First-principles data

formula & space group & method & remark & result \\
\hline
Co3MoN4 & No. 31 & r²SCAN & - & net magnetic moment 0.00 μB/atom \\
SrCuN(001) surface & No. 131 & r²SCAN & - & work function 1.81 eV \\
MnAl2 & No. 15 & r²SCAN & - & density 4.25 g/cm³; energy above competing phases 41 meV/atom; cohesive energy 3.69 eV/atom; states at Fermi level 0.40 per eV per atom \\
Rb2KI2(110) surface & No. 129 & r²SCAN+rVV10 & - & surface energy 0.14 J/m2 \\
KV2NSe2 & No. 123 & r²SCAN & - & largest atomic moment 1.26 μB; magnetisation 0.00 T; size of the spin polarisation at Fermi level 0.00 %; lead of parallel spins over the best other order -20 meV per magnetic atom \\
BeAl2O4 & No. 62 & G₀W₀@r²SCAN, before the exciton & - & calculated band gap by G0W0, before the exciton 10.04 eV \\
Cu4Nb3WO12 & No. 8 & r²SCAN & the magnetic order is undecided & net magnetic moment 0.05 μB/atom \\
MnFe6Sc4GaO18 & P21/c & r²SCAN+U+rVV10 & the magnetic order is undecided & net magnetic moment 0.00 μB/atom \\